Calculated properties

[r²SCAN] rhombohedral Tl₆CdF₈ (R3̄): electrons per atom (filled shells, F 2p) = 5.6, band centre from the valence band top (filled shells, F 2p) = -2.76 eV